Calculations on a Zn substitutional on In complexed with a Ga substitutional on In in bixbyite In₂O₃ (charge 0, spin 1/2, on the In site with 6 O at a mean 2.18 Å and the In site with 6 O at a mean 2.19 Å, about C1 symmetry, nucleus: In with 6 O at 2.13 to 2.31 Å, 2.31 Å from the atom with the most spin) with HSE (remark: a lower, rearranged state exists) yield a NQCC of ¹¹⁵In of 180 MHz, an asymmetry parameter η of 0.79, a net spin within the atom's Voronoi cell of -0.005 electrons, a N_s↑ − N_s↓ in the atom's PAW sphere of -0.002 electrons, a p-orbital spin population in the atom's PAW sphere of -0.004 electrons and a d-orbital spin population in the atom's PAW sphere of -0.001 electrons.